* In2 P2 Sr1 (11-20) surface (space group R-3m, rhombohedral), 8.2 Å thick film: HSEsol calculated energy band gap 0.98 eV